Compound & Theory & Shortest bond from adsorbate F to surface Zr [Å] & F-H bond length within the adsorbate [Å] \\
\hline
HF adsorbed on Si-terminated ZrSi$_2$(021) (axes c < a < b) & rev-vdW-DF2 & 2.41 & 1.02 \\